Computed values

| Crystal | Space group | Case | Functional | Debye temperature (elastic) [K] | measured |
|---|---|---|---|---|---|
| barium lead hafnium oxide (BaPbHf2O6) | #25 | - | PBEsol | 413.4 | - |
| Li3SI | #146 | - | PBE+D3(BJ) | 266.3 | - |
| ordered In0.5Ga0.25Al0.25Sb | #115 | - | r2SCAN | 237.8 | - |
| titanium indium nitride (TiInN2) | #123 | at the lattice parameters of HfTiN2 | PBEsol | 624.7 | - |
| ordered InP0.5As0.25Sb0.25 | #6 | - | PET-OMat-S (machine-learned potential) | 240.4 | - |
| ordered In0.125Ga0.5Al0.375N | #8 | - | SevenNet-0 (machine-learned potential) | 606.6 | - |
| In2BP2As | #44 | - | PET-OMAD-S (machine-learned potential) | 347.8 | - |
| titanium niobium nitride (Ti3NbN4) | #65 | - | PBEsol | 843.7 | - |
| MnZnS2 | Cm | - | MACE-MPA-0 (machine-learned potential) | 262.5 | - |
| dhcp Al | #194 | - | r2SCAN | 493.2 | Al (fcc, Fm-3m): Debye temperature = 420 K (approximate) |
| RbHSO4 | #14 | - | PBEsol | 212.7 | - |
| Co | Fm-3m | - | PBE | 512.2 | Debye temperature = 410 K (cubic) |
| 2H-GaAs | - | - | PBEsol | 327.7 | GaAs (zinc blende, F-43m): Debye temperature = 360 K (calorimetric) |
| yttrium scandium nitride (Y3Sc4N7) | #8 | - | PET-OMAD-S (machine-learned potential) | 725.6 | - |
| Hg-Bi compound HgBi2 | #191 | - | PBE | 114.7 | - |
| monoclinic TaBiBa2O6 | - | - | MACE-MPA-0+D3(BJ) (machine-learned potential) | 305.6 | - |